IrCuAl4 (R-3m)
functional: PBEsol
remark: without LO-TO splitting
top zone-centre optical mode: 317 cm^-1

TiCu5 (F-43m)
functional: PBEsol
remark: without LO-TO splitting
top zone-centre optical mode: 402 cm^-1